DFT results

Crystal, Space group, Theory, Remark, E_f [eV/atom]
tetragonal La4Sn3PbO4, "I4mm, tetragonal", MACE-MPA-0 (machine-learned potential), -, -2.29
rhombohedral BaPtZnIn, "R3m, rhombohedral", r2SCAN+SOC, -, -0.63
hexagonal SrPtZn, "P-6m2, hexagonal", GGA-PBEsol, -, -0.63
rhombohedral ZnZrO3 (zinc zirconate), "R-3, rhombohedral", SevenNet-0 (machine-learned potential), -, -2.50
AsSeCl, C2/m, r2SCAN+D3(BJ), -, -0.42
BaSnZnSb2, Cmc21, r2SCAN+SOC, doubtful: it includes the strain energy of another functional's geometry, -0.53
Li2Sr2PAs, P-6m2, GGA-PBEsol, -, -1.01
La2Ni2ON3, Fmmm, GGA-PBEsol, -, -1.03